Relaxed structures from a DFT study of an O vacancy near the interface of amorphous Al2O3 on β-Ga2O3(-201)

They can include metastable forms and reference structures, such as a clean host or a free molecule. Learned potentials proposed many of the starting structures, and made any amorphous part.

A periodic cell (Al48Ga60O161, charge +2), relaxed in r2SCAN:
269
Lattice="10.5862 0 0 0.3246 10.5813 0 0 0 25.3893" pbc="T T T"
Al 0.472 9.903 0.029
Ga 5.942 8.655 0.115
Ga 9.88 2.197 0.347
Ga 3.664 6.558 0.328
Ga 7.811 0.111 0.387
Ga 1.695 4.175 0.476
O 5.441 6.899 0.726
O 3.376 4.785 0.868
O 7.626 8.991 0.919
O 0.969 2.622 1.078
O 0.456 5.502 1.054
O 8.427 6.088 1.137
O 4.795 9.951 1.089
O 9.586 0.427 1.155
O 8.638 3.326 1.248
O 6.162 4.021 1.243
O 6.669 1.39 1.301
O 3.882 1.883 1.28
O 2.597 7.678 1.272
O 10.49 8.463 1.294
O 1.854 10.401 1.309
Ga 6.404 5.845 2.048
Ga 2.072 1.562 2.248
Ga 4.328 3.713 2.155
Ga 8.684 7.991 2.164
Ga 3.201 9.252 2.186
Ga 1.029 7.167 2.263
Ga 5.059 0.758 2.471
Ga 9.327 4.947 2.483
Ga 7.237 2.855 2.571
Ga 10.828 10.081 2.628
O 7.096 7.331 3.104
O 2.725 3.177 3.18
O 4.903 5.298 3.157
O 3.307 0.339 3.309
O 9.875 6.693 3.254
O 5.483 2.487 3.379
O 7.662 4.598 3.374
O 2.055 6.003 3.422
O 4.284 8.146 3.393
O 1.476 8.806 3.407
O 9.234 9.414 3.42
O 0.616 1.043 3.48
O 10.487 3.879 3.486
O 6.464 10.198 3.495
O 8.341 1.721 3.591
Ga 3.751 6.478 3.998
Ga 5.975 8.49 4.029
Ga 1.613 4.337 4.069
Ga 7.79 0.061 4.169
Ga 10.012 2.231 4.172
Ga 9.729 6.869 5.139
Ga 3.162 0.498 5.176
Ga 5.349 2.626 5.249
Ga 7.543 4.749 5.239
Ga 1.353 8.939 5.259
O 4.873 0.923 5.71
O 7.063 3.052 5.742
O 9.259 5.181 5.707
O 0.829 7.257 5.731
O 3.046 9.402 5.743
O 4.191 3.833 5.946
O 1.454 4.469 5.926
O 6.379 5.947 5.936
O 3.635 6.591 5.881
O 8.572 8.043 5.929
O 5.835 8.682 5.897
O 7.662 0.241 5.997
O 2.029 1.701 5.962
O 9.852 2.379 6.002
O 10.757 10.156 5.967
Ga 0.473 1.12 6.998
Ga 8.08 2.01 7.026
Ga 2.643 3.241 6.982
Ga 10.263 4.13 6.999
Ga 4.824 5.37 6.959
Ga 1.866 6.22 6.968
Ga 7.025 7.47 6.964
Ga 4.068 8.334 6.958
Ga 9.205 9.571 6.989
Ga 6.228 10.461 6.978
O 9.286 0.762 8.004
O 6.513 1.43 8.002
O 0.889 2.891 8.001
O 8.701 3.562 8.012
O 3.072 5.008 7.989
O 0.319 5.647 8.009
O 5.252 7.106 7.979
O 2.493 7.765 7.958
O 7.431 9.21 7.982
O 4.687 9.876 7.978
O 1.511 0.045 8.209
O 3.696 2.176 8.198
O 5.871 4.305 8.207
O 8.059 6.405 8.209
O 10.239 8.505 8.213
Ga 3.207 0.494 8.755
Ga 5.372 2.636 8.79
Ga 7.551 4.748 8.818
Ga 9.747 6.834 8.803
Ga 1.349 8.944 8.774
Ga 5.141 7.241 9.85
Ga 7.31 9.351 9.84
Ga 9.147 0.909 9.862
Ga 0.745 3.046 9.862
Ga 2.944 5.144 9.86
O 0.258 1.357 10.405
O 2.45 3.464 10.41
O 4.636 5.577 10.44
O 6.829 7.679 10.432
O 8.994 9.804 10.416
O 3.074 0.635 10.611
O 7.991 2.127 10.614
O 10.169 4.241 10.641
O 3.953 8.431 10.582
O 1.209 9.077 10.628
O 6.147 10.555 10.605
O 5.251 2.777 10.65
O 7.44 4.9 10.682
O 1.787 6.329 10.662
O 9.625 6.983 10.669
Ga 1.305 0.274 11.605
Ga 6.429 1.542 11.615
Ga 2.427 7.856 11.648
Ga 4.583 9.97 11.591
Ga 3.486 2.409 11.661
Ga 8.619 3.657 11.667
Ga 5.659 4.534 11.719
Ga 0.217 5.761 11.693
Ga 7.856 6.622 11.723
Ga 10.048 8.727 11.652
O 1.937 1.798 12.638
O 2.823 9.601 12.633
O 10.663 10.274 12.623
O 4.69 1.161 12.685
O 6.892 3.323 12.745
O 4.096 3.947 12.686
O 6.295 6.063 12.725
O 8.486 8.175 12.682
O 7.47 0.481 12.8
O 9.662 2.589 12.843
O 9.084 5.434 12.825
O 0.644 7.523 12.78
O 5.586 8.885 12.82
O 1.251 4.681 12.864
O 3.426 6.841 12.963
Ga 9.176 0.899 13.323
Ga 7.272 9.386 13.265
Ga 0.776 3 13.385
Ga 2.921 5.143 13.459
Ga 5.128 7.233 13.516
Al 2.731 9.742 14.385
Al 4.62 1.228 14.477
Al 6.839 3.437 14.546
Al 0.534 7.617 14.576
Al 9.123 5.489 14.655
O 4.379 10.167 14.915
O 6.243 1.796 14.969
O 1.23 0.238 15.119
O 8.507 3.882 15.13
O 2.124 8.241 15.135
O 7.182 9.524 15.132
O 9.032 0.944 15.156
O 0.685 2.92 15.222
O 10.761 5.981 15.178
O 3.455 2.318 15.284
O 5.685 4.585 15.328
O 2.833 5.033 15.269
O 5.321 7.375 15.358
O 9.947 8.712 15.411
O 8.038 6.655 15.512
Al 1.822 1.712 15.949
Al 7.264 0.701 16.044
Al 4.033 3.873 16.091
Al 8.273 8.441 16.126
Al 5.466 9.081 16.11
Al 10.476 10.356 16.149
Al 9.623 2.752 16.229
Al 6.418 6.126 16.198
Al 1.382 5.154 16.499
Al 2.31 8.37 16.909
O 5.613 0.111 16.982
O 7.941 2.188 17.043
O 10.625 1.377 17.115
O 10.477 4.189 17.233
O 8.678 10.137 17.152
O 6.789 8.067 17.252
O 3.918 9.075 17.259
O 1.484 6.844 17.415
O 1.042 9.506 17.44
O 2.566 1.077 17.5
O 5.01 3.17 17.541
O 2.756 4.275 17.486
O 6.547 5.228 17.745
Al 4.071 0.205 17.844
Al 6.808 3.144 18.063
Al 1.05 0.475 18.268
Al 3.992 4.071 18.742
Al 7.892 0.464 18.752
Al 10.111 4.158 18.945
Al 0.753 7.362 18.983
Al 6.823 8.236 19.02
O 6.642 1.682 19.14
O 8.36 3.999 19.117
Al 7.136 5.217 19.415
O 7.87 6.869 19.536
O 4.357 0.462 19.611
O 0.212 5.75 19.616
O 4.03 5.604 19.692
O 2.283 7.978 19.733
O 5.103 8.344 19.688
O 7.688 9.582 19.676
O 9.249 0.659 19.819
O 1.251 0.242 19.944
O 0.448 2.941 19.892
O 5.757 3.896 19.938
O 10.441 8.567 19.918
O 3.516 2.9 20.018
Al 5.218 2.04 20.15
Al 3.792 7.239 20.154
Al 4.493 9.741 20.722
Al 1.972 3.05 20.79
Al 9.149 9.625 20.846
Al 10.551 1.338 20.886
Al 1.334 9.239 20.875
Al 5.095 5.218 21.155
O 6.807 5.627 21.289
Al 8.305 6.541 21.261
Al 0.5 5.737 21.367
O 1.843 4.625 21.696
O 4.519 6.87 21.802
O 3.024 9.44 21.77
O 5.607 1.738 21.917
O 9.427 5.233 21.873
O 8.741 8.066 21.926
O 10.678 10.258 21.898
O 1.589 1.843 21.968
O 1.04 7.262 22.02
O 5.636 9.504 22.022
O 9.521 2.216 22.229
O 7.899 0.012 22.253
O 4.468 4.313 22.578
Al 6.269 0.226 22.712
Al 8.978 3.747 22.916
Al 5.477 7.931 22.87
Al 5.7 3.125 23.04
Al 9.313 0.643 23.213
Al 2.821 4.707 23.18
O 7.277 3.762 23.558
Al 3.117 9.51 23.58
Al 1.767 1.744 23.691
Al 1.092 7.343 23.748
Al 8.685 8.238 23.688
O 6.944 7.827 23.866
O 3.119 0.604 24.108
O 2.193 3.405 24.176
O 2.416 6.149 24.169
O 9.954 7.01 24.231
O 4.34 8.358 24.177
O 1.565 8.959 24.248
O 0.273 1.013 24.349
O 9.859 4.116 24.417
O 9.448 9.698 24.363
O 6.277 10.502 24.458
O 8.282 1.619 24.637
O 5.392 2.414 24.571
Al 4.555 0.941 25.221
Al 7.004 2.904 25.335
Al 9.652 5.633 25.295

A periodic cell (Al48Ga60O161, charge +2), relaxed in r2SCAN:
269
Lattice="10.5862 0 0 0.3246 10.5813 0 0 0 25.3893" pbc="T T T"
Al 0.507 9.948 0.038
Ga 3.717 6.663 0.247
Ga 6.005 8.703 0.155
Ga 7.874 0.167 0.442
Ga 9.917 2.269 0.357
Ga 1.744 4.246 0.424
O 3.427 4.859 0.824
O 5.486 6.954 0.787
O 7.647 9.095 1.04
O 1.028 2.686 1.062
O 0.453 5.525 1.059
O 4.798 9.971 1.103
O 9.632 0.49 1.186
O 6.223 4.034 1.191
O 8.423 6.137 1.167
O 6.69 1.452 1.278
O 3.9 1.913 1.267
O 2.632 7.704 1.279
O 10.514 8.505 1.315
O 1.882 10.437 1.312
O 8.803 3.394 1.385
Ga 6.473 5.889 2.041
Ga 4.359 3.77 2.116
Ga 2.099 1.613 2.237
Ga 1.063 7.188 2.245
Ga 8.719 8.029 2.198
Ga 3.228 9.281 2.184
Ga 5.082 0.804 2.455
Ga 7.289 2.905 2.526
Ga 9.388 4.952 2.488
Ga 10.865 10.115 2.638
O 4.957 5.32 3.146
O 2.778 3.218 3.177
O 7.143 7.367 3.157
O 3.331 0.381 3.305
O 9.914 6.715 3.261
O 5.52 2.529 3.352
O 7.684 4.641 3.374
O 2.09 6.037 3.43
O 4.308 8.189 3.414
O 1.511 8.835 3.41
O 0.653 1.083 3.488
O 9.283 9.449 3.464
O 6.477 10.254 3.512
O 8.351 1.763 3.607
O 10.533 3.924 3.558
Ga 3.797 6.503 3.971
Ga 6.004 8.535 4.022
Ga 1.666 4.368 4.073
Ga 7.814 0.1 4.164
Ga 10.033 2.263 4.164
Ga 9.752 6.881 5.134
Ga 3.181 0.523 5.16
Ga 5.369 2.651 5.21
Ga 7.56 4.764 5.225
Ga 1.381 8.953 5.251
O 4.884 0.959 5.717
O 9.264 5.207 5.736
O 0.842 7.281 5.749
O 7.069 3.077 5.76
O 3.063 9.434 5.759
O 4.21 3.847 5.94
O 1.477 4.495 5.94
O 3.667 6.611 5.873
O 5.86 8.707 5.902
O 7.679 0.253 6.002
O 2.046 1.717 5.964
O 9.861 2.384 6.007
O 6.404 5.959 5.951
O 8.601 8.048 5.954
O 10.783 10.16 5.985
Ga 4.842 5.384 6.942
Ga 4.094 8.345 6.944
Ga 0.487 1.134 6.984
Ga 8.094 2.017 7.02
Ga 2.661 3.258 6.966
Ga 10.276 4.145 6.997
Ga 1.882 6.231 6.962
Ga 7.045 7.48 6.958
Ga 9.225 9.581 6.983
Ga 6.242 10.476 6.96
O 9.29 0.756 8.017
O 6.528 1.431 8.011
O 0.899 2.9 7.996
O 8.718 3.566 8.017
O 3.09 5.021 7.983
O 0.327 5.666 8.028
O 5.279 7.122 7.987
O 2.516 7.773 7.951
O 7.445 9.218 7.989
O 4.71 9.888 7.982
O 1.515 0.062 8.211
O 3.698 2.197 8.199
O 5.875 4.324 8.214
O 8.056 6.428 8.251
O 10.236 8.526 8.253
Ga 3.216 0.507 8.72
Ga 1.369 8.952 8.746
Ga 5.382 2.646 8.762
Ga 7.562 4.748 8.805
Ga 9.749 6.849 8.815
Ga 0.748 3.033 9.847
Ga 2.949 5.136 9.842
Ga 5.164 7.229 9.848
Ga 7.309 9.347 9.824
Ga 9.151 0.884 9.866
O 0.259 1.346 10.407
O 2.446 3.463 10.412
O 4.633 5.576 10.447
O 6.84 7.694 10.499
O 3.946 8.418 10.537
O 8.973 9.786 10.487
O 3.074 0.635 10.586
O 7.989 2.118 10.585
O 5.244 2.772 10.632
O 10.167 4.239 10.614
O 1.77 6.319 10.632
O 1.222 9.066 10.609
O 6.163 10.533 10.642
O 7.443 4.881 10.677
O 9.58 7.023 10.725
Ga 4.538 9.968 11.543
Ga 1.313 0.263 11.602
Ga 6.423 1.571 11.597
Ga 3.489 2.395 11.646
Ga 8.625 3.624 11.638
Ga 2.445 7.836 11.609
Ga 10.109 8.72 11.631
Ga 5.658 4.51 11.707
Ga 0.23 5.731 11.669
Ga 7.846 6.581 11.736
O 1.954 1.774 12.622
O 2.818 9.576 12.623
O 10.669 10.248 12.606
O 4.688 1.137 12.685
O 6.884 3.295 12.743
O 4.101 3.919 12.681
O 6.289 6.035 12.703
O 0.647 7.493 12.748
O 7.486 0.523 12.769
O 9.684 2.551 12.8
O 9.099 5.407 12.781
O 5.497 8.849 12.758
O 1.25 4.649 12.85
O 3.404 6.801 12.929
O 8.39 8.164 13.015
Ga 7.084 9.531 13.159
Ga 9.203 0.874 13.331
Ga 0.791 2.959 13.375
Ga 2.924 5.102 13.451
Ga 5.105 7.188 13.484
Al 2.78 9.709 14.396
Al 4.604 1.183 14.489
Al 0.67 7.543 14.536
Al 6.83 3.359 14.564
Al 9.178 5.329 14.588
Al 8.425 8.148 14.91
O 4.428 10.112 14.927
O 6.234 1.702 14.978
O 8.543 3.767 15.04
O 1.286 0.2 15.106
O 9.038 0.864 15.142
O 0.19 5.929 15.113
O 2.205 8.179 15.13
O 7.21 9.441 15.087
O 0.69 2.879 15.201
O 3.462 2.286 15.312
O 2.832 5.018 15.264
O 8.017 6.492 15.329
O 5.347 7.314 15.284
O 10.05 8.677 15.252
O 5.675 4.509 15.355
Al 1.809 1.657 15.963
Al 7.281 0.605 16.082
Al 4.023 3.854 16.079
Al 9.616 2.697 16.21
Al 5.503 8.929 16.193
Al 10.349 10.286 16.249
Al 6.443 6.149 16.278
Al 1.337 5.116 16.469
O 7.901 2.221 16.92
Al 2.274 8.323 16.916
O 5.957 10.557 17.043
O 0.066 1.358 17.101
O 10.452 4.164 17.177
O 8.717 10.29 17.241
O 3.878 8.998 17.261
O 1.409 6.805 17.378
O 6.474 7.75 17.355
O 0.992 9.458 17.429
O 2.581 1.012 17.519
O 2.643 4.211 17.461
O 4.962 3.257 17.628
O 6.779 5.023 17.669
Al 4.052 0.077 17.862
Al 6.791 3.12 17.915
Al 1.049 0.429 18.262
Al 3.83 4.086 18.724
Al 7.819 0.406 18.812
Al 10.186 4.084 18.909
Al 0.645 7.345 18.948
O 6.569 1.74 19.105
O 8.485 3.851 19.129
Al 6.68 8.129 19.065
Al 7.294 5.068 19.344
O 4.309 0.357 19.64
O 4.087 5.566 19.639
O 10.748 5.712 19.587
O 2.175 7.939 19.685
O 4.984 8.279 19.744
O 7.592 9.495 19.686
O 0.527 2.865 19.836
O 7.572 6.719 19.821
O 1.17 0.171 19.936
O 9.143 0.637 19.904
O 10.342 8.53 19.917
O 3.601 2.924 20.056
Al 3.65 7.164 20.136
Al 5.148 1.889 20.158
O 6.142 4.224 20.416
Al 1.991 3.035 20.815
Al 4.429 9.638 20.794
Al 10.534 1.293 20.881
Al 1.254 9.169 20.898
Al 9.084 9.592 20.887
Al 5.116 5.386 21.299
Al 0.353 5.745 21.353
Al 8.06 6.575 21.54
O 1.729 4.624 21.667
O 4.137 6.861 21.821
O 2.935 9.416 21.783
O 5.529 1.638 21.897
O 9.251 5.235 21.872
O 10.636 10.234 21.92
O 1.615 1.8 21.952
O 0.934 7.264 22.008
O 8.726 8.092 22.001
O 5.57 9.386 22.095
O 9.535 2.215 22.229
O 6.456 6.299 22.167
O 7.853 0.012 22.304
O 4.388 4.312 22.563
Al 6.205 0.132 22.744
Al 5.625 3.101 22.934
Al 8.917 3.717 22.919
Al 5.531 7.703 22.877
Al 2.756 4.751 23.129
Al 9.301 0.659 23.224
O 7.206 3.701 23.49
Al 3.133 9.423 23.58
Al 1.781 1.728 23.68
Al 1.037 7.348 23.741
Al 8.682 8.312 23.76
O 6.964 8.013 24.024
O 3.099 0.542 24.104
O 2.177 3.411 24.133
O 2.298 6.122 24.184
O 4.311 8.191 24.199
O 9.916 7.04 24.262
O 1.554 8.946 24.259
O 0.278 1.04 24.355
O 9.792 4.144 24.412
O 9.457 9.76 24.419
O 5.297 2.423 24.499
O 6.233 10.541 24.491
O 8.296 1.687 24.677
Al 4.509 0.943 25.201
Al 6.883 2.872 25.244
Al 9.625 5.652 25.314

A periodic cell (Al48Ga60O161), relaxed in r2SCAN:
269
Lattice="10.5862 0 0 0.3246 10.5813 0 0 0 25.3893" pbc="T T T"
Al 0.47 9.917 0.029
Ga 5.978 8.662 0.122
Ga 3.688 6.641 0.225
Ga 9.884 2.236 0.349
Ga 7.832 0.125 0.417
Ga 1.698 4.214 0.462
O 3.386 4.84 0.836
O 5.457 6.924 0.79
O 7.611 9.059 1.039
O 0.984 2.654 1.1
O 0.405 5.498 1.079
O 4.773 9.938 1.106
O 9.597 0.45 1.178
O 3.889 1.896 1.243
O 6.211 4.004 1.166
O 8.396 6.119 1.165
O 6.66 1.418 1.268
O 2.618 7.678 1.289
O 10.497 8.476 1.311
O 1.856 10.414 1.317
O 8.814 3.372 1.405
Ga 6.465 5.867 2.027
Ga 4.35 3.745 2.095
Ga 2.086 1.584 2.236
Ga 8.698 8.008 2.186
Ga 3.223 9.261 2.168
Ga 1.048 7.173 2.252
Ga 5.077 0.776 2.423
Ga 7.278 2.882 2.487
Ga 9.389 4.932 2.48
Ga 10.849 10.097 2.63
O 4.948 5.294 3.139
O 2.77 3.194 3.17
O 7.13 7.345 3.161
O 3.324 0.37 3.301
O 5.511 2.511 3.338
O 9.901 6.703 3.262
O 7.674 4.624 3.36
O 2.081 6.016 3.431
O 4.296 8.173 3.419
O 1.496 8.819 3.411
O 0.636 1.059 3.494
O 9.267 9.431 3.458
O 6.464 10.24 3.513
O 8.336 1.75 3.6
O 10.529 3.914 3.571
Ga 3.792 6.483 3.962
Ga 5.995 8.52 4.019
Ga 1.667 4.344 4.076
Ga 7.803 0.086 4.159
Ga 10.019 2.249 4.154
Ga 9.755 6.881 5.133
Ga 3.194 0.52 5.158
Ga 5.379 2.646 5.197
Ga 7.561 4.767 5.209
Ga 1.382 8.953 5.252
O 4.896 0.956 5.718
O 9.268 5.205 5.727
O 0.851 7.276 5.742
O 7.077 3.079 5.75
O 3.069 9.43 5.752
O 4.224 3.841 5.94
O 1.495 4.485 5.938
O 6.41 5.962 5.944
O 3.668 6.603 5.867
O 8.608 8.056 5.948
O 5.865 8.706 5.9
O 7.689 0.257 5.997
O 2.063 1.716 5.965
O 9.874 2.388 6
O 10.794 10.166 5.982
Ga 4.854 5.381 6.946
Ga 4.102 8.35 6.942
Ga 0.505 1.135 6.99
Ga 8.108 2.026 7.013
Ga 2.681 3.252 6.979
Ga 10.291 4.143 6.987
Ga 1.902 6.232 6.957
Ga 7.055 7.488 6.962
Ga 9.234 9.588 6.99
Ga 6.257 10.481 6.973
O 9.317 0.778 8.005
O 6.548 1.444 8.006
O 0.92 2.902 7.995
O 8.733 3.572 8.014
O 3.108 5.024 7.987
O 0.352 5.659 8.006
O 5.28 7.125 7.976
O 2.529 7.778 7.958
O 7.46 9.23 7.99
O 4.718 9.89 7.981
O 1.544 0.064 8.216
O 3.726 2.19 8.206
O 5.895 4.32 8.208
O 8.087 6.423 8.213
O 10.273 8.523 8.218
Ga 3.242 0.506 8.761
Ga 5.407 2.647 8.79
Ga 7.578 4.762 8.804
Ga 9.78 6.848 8.793
Ga 1.384 8.96 8.773
Ga 5.167 7.263 9.842
Ga 9.189 0.922 9.861
Ga 0.783 3.055 9.854
Ga 2.975 5.163 9.856
Ga 7.343 9.375 9.851
O 0.301 1.367 10.404
O 2.486 3.479 10.401
O 4.668 5.596 10.43
O 6.858 7.695 10.419
O 9.033 9.819 10.412
O 5.855 0.004 10.604
O 3.116 0.649 10.62
O 8.029 2.128 10.622
O 10.208 4.252 10.624
O 3.997 8.452 10.606
O 1.249 9.1 10.63
O 5.289 2.784 10.651
O 7.466 4.905 10.669
O 1.819 6.353 10.654
O 9.662 7.002 10.657
Ga 1.346 0.291 11.622
Ga 6.474 1.543 11.641
Ga 4.633 9.996 11.617
Ga 3.526 2.423 11.658
Ga 8.659 3.67 11.655
Ga 5.692 4.543 11.706
Ga 0.252 5.778 11.68
Ga 7.884 6.644 11.706
Ga 2.45 7.883 11.657
Ga 10.079 8.748 11.659
O 1.979 1.821 12.633
O 10.699 10.297 12.628
O 4.725 1.184 12.706
O 6.924 3.314 12.732
O 4.121 3.969 12.663
O 6.316 6.081 12.7
O 8.52 8.19 12.662
O 2.866 9.622 12.658
O 7.513 0.466 12.829
O 9.706 2.594 12.828
O 1.291 4.694 12.849
O 9.113 5.432 12.767
O 0.674 7.548 12.781
O 5.668 8.924 12.824
O 3.454 6.859 12.944
Ga 9.213 0.915 13.35
Ga 0.815 3.015 13.386
Ga 7.352 9.372 13.393
Ga 2.96 5.163 13.457
Ga 5.152 7.282 13.465
Al 2.774 9.755 14.425
Al 4.657 1.23 14.511
Al 6.879 3.405 14.533
Al 9.128 5.517 14.59
Al 0.546 7.658 14.595
O 4.434 10.169 14.927
O 6.286 1.782 14.985
O 1.287 0.274 15.134
O 8.54 3.899 15.066
O 10.762 5.993 15.119
O 2.146 8.257 15.15
O 9.075 0.997 15.184
O 0.733 2.94 15.214
O 5.657 4.552 15.207
O 7.247 9.512 15.239
O 2.872 5.064 15.266
O 7.992 6.71 15.292
O 5.318 7.392 15.312
O 3.519 2.329 15.351
O 9.967 8.766 15.408
Al 6.421 6.088 15.934
Al 1.849 1.738 16.005
Al 7.289 0.722 16.12
Al 4.063 3.914 16.103
Al 9.636 2.757 16.211
Al 5.525 9.084 16.152
Al 10.488 10.376 16.183
Al 1.355 5.162 16.444
Al 8.383 8.352 16.352
O 5.621 0.159 17.039
O 7.964 2.295 17.047
Al 2.321 8.342 16.952
O 0.096 1.399 17.123
O 10.497 4.176 17.19
O 8.696 10.23 17.23
O 1.496 6.802 17.347
O 6.723 8.111 17.322
O 3.93 9.076 17.255
O 2.656 4.193 17.433
O 6.937 5.266 17.397
O 1.048 9.505 17.437
O 2.599 1.073 17.551
O 5.098 3.522 17.667
Al 4.082 0.168 17.916
Al 6.993 3.443 18.099
Al 1.072 0.46 18.289
Al 8.3 6.005 18.279
Al 3.814 4.11 18.729
Al 7.791 0.532 18.83
Al 0.433 7.343 18.79
Al 10.225 4.098 18.926
O 8.479 4.272 18.985
Al 6.631 8.257 19.104
O 6.637 1.916 19.166
O 0.248 5.68 19.605
O 2.113 7.882 19.644
O 4.375 0.439 19.666
O 4.182 5.548 19.677
O 7.503 6.805 19.687
O 4.926 8.332 19.71
O 7.543 9.623 19.708
O 9.154 0.662 19.889
O 0.471 2.846 19.864
O 10.312 8.549 19.921
O 1.175 0.159 19.954
O 3.495 2.929 20.006
Al 3.627 7.162 20.13
Al 5.228 2.058 20.281
Al 1.948 3.043 20.83
Al 4.426 9.706 20.796
Al 10.532 1.26 20.905
Al 1.241 9.105 20.86
Al 9.059 9.579 20.863
O 5.824 3.702 20.982
Al 5.046 5.282 21.348
Al 0.356 5.769 21.357
Al 8.005 6.475 21.356
O 1.686 4.612 21.72
O 9.254 5.214 21.838
O 4.106 6.848 21.814
O 2.925 9.412 21.769
O 8.656 8.009 21.918
O 10.61 10.215 21.919
O 5.409 1.456 21.979
O 1.582 1.796 21.965
O 0.92 7.291 22.019
O 6.431 6.228 22.058
O 5.554 9.302 22.087
O 9.502 2.187 22.241
O 8.154 10.528 22.318
Al 6.171 0.051 22.751
Al 5.623 3.116 22.772
O 4.319 4.4 22.791
Al 5.504 7.624 22.825
Al 8.9 3.716 22.9
Al 9.27 0.623 23.218
Al 2.677 4.723 23.206
O 7.206 3.686 23.503
Al 3.119 9.387 23.561
Al 1.75 1.692 23.688
Al 8.639 8.261 23.669
Al 0.995 7.346 23.75
O 6.931 7.939 23.995
O 3.07 0.506 24.108
O 2.087 3.371 24.181
O 2.211 6.108 24.234
O 9.878 7.015 24.246
O 4.285 8.141 24.195
O 1.54 8.931 24.268
O 0.246 1.003 24.363
O 5.286 2.395 24.416
O 9.77 4.123 24.41
O 9.423 9.701 24.402
O 6.215 10.477 24.508
O 8.268 1.648 24.68
Al 4.502 0.95 25.154
Al 6.832 2.863 25.158
Al 9.591 5.633 25.302
